the aqueous half-reaction [VO(H2O)5]²⁺ + H⁺ + e⁻ ⇌ [V(OH)(H2O)5]²⁺ was studied in ωB97M-V/SMD//B3LYP-D4 with 12 explicit outer waters (remark: the method's mean absolute error on like measurements is 0.19 V; a structure keeps a stray imaginary mode), where its standard redox potential (vs. SHE) equals 0.66 V.